First-principles data

PBEsol predicts that Ca3O9Ti2Zr (space group P-3m1) has a calculated band-gap energy of 2.26 eV.
vdW-DF3-opt1 predicts that C18H10F2N2O4 (space group P-1) (at 1 GPa) has a calculated band-gap energy of 0.00 eV.